{"compound": "tetragonal ordered Mg0.6Zn0.4O", "space_group": "No. 139", "system": "cadmium on the magnesium site (Cd_Mg) (site 1 of 2), 1 in 15", "method": "r2SCAN+rVV10", "energy of substitution [eV]": 4.1}
{"compound": "trigonal WZrSeTe3", "space_group": "No. 156", "system": "antimony on the zirconium site (Sb_Zr), 1 in 4", "method": "PET-MAD-S 1.6 (machine-learned potential)", "remark": "doubtful: it includes the strain energy of another functional's geometry", "energy of substitution [eV]": 3.9}
{"compound": "trigonal elemental selenium", "space_group": "No. 152", "system": "substitutional iodine (I_Se), under -1% of biaxial strain in the (0001) plane, 1 in 27", "method": "GGA-PBEsol", "remark": "doubtful", "energy of substitution [eV]": 0.4}
{"compound": "monoclinic ZrGaH3", "space_group": "No. 15", "system": "fluorine on the hydrogen site (F_H) (next to 2 Ga, 2 H and 1 Zr), 1 in 18", "method": "PET-MAD-S 1.6 (machine-learned potential)", "energy of substitution [eV]": -3.4}